Computed values

With DFT-HSE06, we obtain for C12H17Cl2N2O3Re (P1) a calculated lowest direct bandgap of 2.62 eV, a calculated energy gap including spin-orbit interaction of 2.65 eV and a calculated Eg^dir (with SOC) of 2.65 eV.
With DFT-r2SCAN, we obtain for CaPdP2O7 (Imma) a calculated lowest direct bandgap of 0.78 eV.
Calculations on KPuGeS3 (P21/m) with DFT-HSE06 yield a calculated lowest direct bandgap of 1.53 eV.
Calculations on SrCa2NpN4 (Imma) with DFT-HSE06 yield a calculated lowest direct bandgap of 2.19 eV.
Calculations on Tl2Ni(H2P2O7)2·2H2O (P-1) with DFT-HSE06 yield a calculated lowest direct bandgap of 5.93 eV and a calculated energy gap including spin-orbit interaction of 5.64 eV.
With DFT-HSE06, we obtain for LiTl2MnCl5 (Cmc21) a calculated lowest direct bandgap of 3.99 eV and a calculated energy gap including spin-orbit interaction of 3.38 eV.
Measurements on AlF3 (R-3c) find a band gap of 11.0 eV (approximate value). With GW (G₀W₀@r²SCAN), we obtain for α-aluminum fluoride a calculated lowest direct bandgap of 13.74 eV, a Z factor at the valence band edge of 0.84 and a renormalisation factor Z at the conduction-band minimum of 0.91.
With DFT-HSE06, we obtain for Ce2CI2 (R-3m) a calculated lowest direct bandgap of 0.79 eV.